Simulation summary

| Formula | System | Theory | Remark | Result |
|---|---|---|---|---|
| near-interface Ga_Hf in an a-HfO$_2$/a-In$_3$GaZn$_2$O$_8$ stack | 0.1 Å deep in the a-In$_3$GaZn$_2$O$_8$ layer measured from interface 1, bonded to 6 O | HISS | one site in one model; a metastable level in HSE06; the same calculation in HSE06 missed its lab check | thermodynamic transition level ε(0/-1) relative to the valence band maximum of amorphous In$_3$GaZn$_2$O$_8$ 1.32 eV |
| near-interface C_O in an a-Al$_2$O$_3$/a-In$_3$GaZn$_2$O$_8$ stack | 0.3 angstroms inside the Al$_2$O$_3$ (amorphous) from interface 1 | HSE | one site in one model; a metastable level; includes a wider rearrangement of the stack; this method missed its lab check | thermodynamic transition level ε(+3/+2) relative to the valence band maximum of amorphous In$_3$GaZn$_2$O$_8$ 1.97 eV; thermodynamic transition level ε(+1/0) relative to the valence band maximum of amorphous In$_3$GaZn$_2$O$_8$ 2.23 eV |